Simulation summary

Formula & Case & Method & Remark & Hill bulk modulus [GPa] & Hill shear modulus [GPa] \\
\hline
tetragonal P42/nmc HfO$_2$ with Sr and W substituting 6.25% and 6.25% of the cations, respectively & zero stress, one Hf$_{28}$Sr$_2$W$_2$O$_{64}$ special quasirandom structure (SQS) & r2SCAN+rVV10 & not checked against measurements; the tetragonal cell is distorted, and is tetragonal only on average & 216 & 76 \\
tetragonal P42/nmc Hf$_{0.5}$Zr$_{0.5}$O$_2$ with Ca and Ta substituting 3.12% and 6.25% of the cations, respectively & zero stress, one Zr$_{15}$Hf$_{14}$Ta$_2$CaO$_{64}$ special quasirandom structure (SQS) & r2SCAN+rVV10 & not checked against measurements; the tetragonal cell is distorted, and is tetragonal only on average & 225 & 74 \\
tetragonal P42/nmc HfO$_2$ with Al and Mo substituting 6.25% and 3.12% of the cations, respectively & zero stress, one Hf$_{29}$Al$_2$MoO$_{64}$ special quasirandom structure (SQS) & r2SCAN+rVV10 & not checked against measurements; the tetragonal cell is distorted, and is tetragonal only on average & 81 & 44 \\
polar o-Hf$_{0.5}$Zr$_{0.5}$O$_2$ co-doped on the cation sublattice with Ba (6.25%) and W (6.25%) & zero stress, one Hf$_{14}$Zr$_{14}$Ba$_2$W$_2$O$_{64}$ special quasirandom structure (SQS) & r2SCAN+rVV10 & not checked against measurements; uncertain, as one strain is very soft & 154 & 82 \\
polar o-Hf$_{0.5}$Zr$_{0.5}$O$_2$ co-doped on the cation sublattice with Ge (3.12%) and Ce (3.12%) & zero stress, one Hf$_{15}$Zr$_{15}$GeCeO$_{64}$ special quasirandom structure (SQS) & DFT (LDA) & not checked against measurements & 224 & 108 \\
polar o-HfO$_2$ co-doped on the cation sublattice with Al (12.5%) and Mo (6.25%) & zero stress, one Hf$_{26}$Al$_4$Mo$_2$O$_{64}$ special quasirandom structure (SQS) & DFT-PBEsol & not checked against measurements; uncertain, as one strain is very soft & 156 & 80 \\
polar o-ZrO$_2$ co-doped on the cation sublattice with Ca (6.25%) and Ta (12.5%) & zero stress, one Zr$_{26}$Ta$_4$Ca$_2$O$_{64}$ special quasirandom structure (SQS) & DFT-PBEsol & not checked against measurements & 199 & 95 \\
P21/c-phase HfO$_2$ with 3.12% of the cation sites taken by Y and 1.56% of the anion sites taken by H & zero stress, one Hf$_{31}$YO$_{63}$H special quasirandom structure (SQS) & r2SCAN+rVV10 & not checked against measurements & 194 & 102 \\
Hf$_{0.5}$Zr$_{0.5}$O$_2$ with the monoclinic P21/c structure and dual cation substitution by Ge (6.25%) and Ce (6.25%) & zero stress, one Hf$_{14}$Zr$_{14}$Ge$_2$Ce$_2$O$_{64}$ special quasirandom structure (SQS) & r2SCAN+rVV10 & not checked against measurements & 195 & 83 \\
Se-substituted polar orthorhombic ZrO$_2$ (Pca2_1) with Se on 3.12% of the anion sites & supercell of Zr$_{32}$O$_{62}$Se$_2$, σ$_{ij}$ = 0 for all components & DFT-r2SCAN & not checked against measurements & 190 & 89 \\
HfO$_2$ in the polar orthorhombic Pca2_1 structure with Ca replacing 3.12% of the cations and O vacancies on 1.56% (compensating) and 1.56% (uncompensated) of the O sites & zero stress, one Hf$_{31}$CaO$_{62}$ special quasirandom structure (SQS) & DFT-PBEsol & not checked against measurements & 211 & 104 \\
Pca2₁ Hf$_{0.25}$Zr$_{0.75}$O$_2$ with 6.25% Gd on cation sites, compensated by vacancies on 1.56% of O sites & zero stress, one Zr$_{23}$Hf$_7$Gd$_2$O$_{63}$ special quasirandom structure (SQS) & DFT-PBEsol & not checked against measurements & 203 & 96 \\
polar o-HfO$_2$ with 6.25% of the cations replaced by Y, placed by filling adjacent cation planes normal to its b axis in turn, and 1.56% of the O sites vacant for compensation & supercell of Hf$_{30}$Y$_2$O$_{63}$, σ$_{ij}$ = 0 for all components & DFT-PBEsol & not checked against measurements & 209 & 104 \\
polar o-HfO$_2$ co-doped on the cation sublattice with Ba (3.12%) and W (3.12%) & zero stress, one Hf$_{30}$BaWO$_{64}$ special quasirandom structure (SQS) & DFT (LDA) & not checked against measurements & 218 & 109 \\
polar o-Hf$_{0.5}$Zr$_{0.5}$O$_2$ co-doped on the cation sublattice with Al (9.38%) and V (9.38%) & zero stress, one Hf$_{13}$Zr$_{13}$Al$_3$V$_3$O$_{64}$ special quasirandom structure (SQS) & DFT (LDA) & not checked against measurements & 192 & 77 \\
polar o-Hf$_{0.5}$Zr$_{0.5}$O$_2$ co-doped on the cation sublattice with Sc (12.5%) and W (6.25%) & zero stress, one Hf$_{13}$Zr$_{13}$Sc$_4$W$_2$O$_{64}$ special quasirandom structure (SQS) & DFT (LDA) & not checked against measurements & 211 & 108 \\
tetragonal P42/nmc HfO$_2$ with Ca and Ta substituting 3.12% and 6.25% of the cations, respectively & zero stress, one Hf$_{29}$Ta$_2$CaO$_{64}$ special quasirandom structure (SQS) & r2SCAN+rVV10 & not checked against measurements; the tetragonal cell is distorted, and is tetragonal only on average & 238 & 73 \\
Pca2₁ Hf$_{0.5}$Zr$_{0.5}$O$_2$ with 6.25% Pr on cation sites, compensated by vacancies on 1.56% of O sites & zero stress, one Hf$_{15}$Zr$_{15}$Pr$_2$O$_{63}$ special quasirandom structure (SQS) & DFT-PBEsol & not checked against measurements & 200 & 97 \\
Hf$_{0.5}$Zr$_{0.5}$O$_2$ with the monoclinic P21/c structure and dual cation substitution by Sr (6.25%) and W (6.25%) & zero stress, one Hf$_{14}$Zr$_{14}$Sr$_2$W$_2$O$_{64}$ special quasirandom structure (SQS) & r2SCAN+rVV10 & not checked against measurements & 150 & 85 \\
polar orthorhombic (Pca21) Hf0.5Zr0.5O2 with Ag on 6.25% of the cation sites and compensating vacancies on 4.69% of the O sites & stress-free, one quasi-random Hf15Zr15Ag2O61 cell & DFT-PBEsol & not checked against measurements & 189 & 80 \\
polar orthorhombic (Pca21) ZrO2 with Sc on 6.25% of the cation sites and Cl on 3.12% of the anion sites & stress-free, one quasi-random Zr30Sc2O62Cl2 cell & DFT-HSE06 & not checked against measurements & 184 & 100 \\
polar orthorhombic Hf$_{0.5}$Zr$_{0.5}$O$_2$ (space group Pca2_1) with 3.12% of the cations replaced by Sc and 1.56% of the anions replaced by H & zero stress, one Zr$_{16}$Hf$_{15}$ScO$_{63}$H special quasirandom structure (SQS) & DFT (LDA) & not checked against measurements & 229 & 113 \\